Crystal & Symmetry & System & Functional & Remark & Result \\
\hline
gallium oxide (Ga$_2$O$_3$) & - & interstitial cobalt diffusion, β-phase, charge state +1, unpaired electrons: 2 & RPA+ on HSE06's orbitals & this method missed its lab check & migration barrier (along [0 1 0]) 0.07 eV \\
SiC & F-43m & Mo migration by the interstitial mechanism, 3C, charge +1, unpaired electrons: 1 & hybrid DFT (HSE06) & - & migration barrier (in all three dimensions) 2.05 eV \\
barium vanadium oxide (Ba$_3$V$_2$O$_7$) & I4/mmm & interstitial barium diffusion, ion charge: 2, path: the easiest & r2SCAN+U on a learned potential's paths & - & migration barrier 1.36 eV \\
sodium gallium chloride (NaGaCl$_4$) & P2$_1$2$_1$2$_1$ & interstitial sodium diffusion, ion charge: 1, path: the easiest & r2SCAN+rVV10 on a learned potential's paths & - & migration barrier 0.16 eV \\